First-principles data

With PBEsol, we obtain for a sheet of NbS2 (two layers, turned 180°, S over a hollow) a mean density of states in a window of roughly ±0.2 eV centred on EF of 0.822 states/eV per atom.
With PBE+D3(BJ), we obtain for an atomically thin sheet of vanadium disulfide a mean density of states in a window of roughly ±0.2 eV centred on EF of 0.342 states/eV per atom, a spin polarisation in the vicinity of the Fermi level of -8.48 % and a maximum atom-resolved spin moment of 0.868 Bohr magnetons.